## gaseous TeOF, name: fluorooxotellurium
PBE0-D3(BJ)//ωB97X-D3(BJ) results
remark: not checked against measurements
ionisation energy (vertical): 9.59 eV
adiabatic ionization energy: 9.52 eV
EA (vertical): 1.69 eV
anion VDE: 1.97 eV

## InAs (indium monoarsenide), Ir incorporated on the In sublattice (IrIn)
DD-RSH-CAM results
r_min(Ir–As), charge state q = +2: 2.37 Å
off-centre displacement of the Ir atom at charge +2: 0.06 Å
r_min(Ir–As), charge state q = +1: 2.39 Å
off-centre displacement of the Ir atom at charge +1: 0.02 Å
r_min(Ir–As), charge state q = 0: 2.38 Å
off-centre displacement of the Ir atom at charge 0: 0.19 Å